Computed values

trigonal ordered Mg0.5Cd0.5S0.5Se0.5(11-20) slab in P3m1, 16.7 Å thick
functional: PBE+D3(BJ)
ionization energy: 6.18 eV

TiNbO4 in I-4m2, (100) surface, 3.9 Å film
functional: PBE
vacuum work function: 3.99 eV

rhombohedral SbGaSe2Te in R3m, atomically thin sheet, 2-layer
functional: PBE+D3(BJ)
cleaving energy: 0.50 J/m2

PbSnSeTe in R3m
functional: TPSS
theoretical VBM–CBM gap: 0.22 eV

monoclinic Nb2W2Mo in C2/m
functional: PBE
theoretical VBM–CBM gap: 0.00 eV

monoclinic ordered Hg0.6Cd0.4Se0.2Te0.8 in Cm
functional: PET-OMat-S (machine-learned potential)
V/N: 35.4 Å³/atom

CdZnS2 in R3m, (11-20) surface, 7.9 Å film
functional: PET-OMAD-S (machine-learned potential)
surface energy γ: 0.39 J/m2

trigonal CdZn5O6 in P3m1, S substituting for O (site 4 of 6), 1 of 24 replaced
functional: PBE
substitution energy: 1.92 eV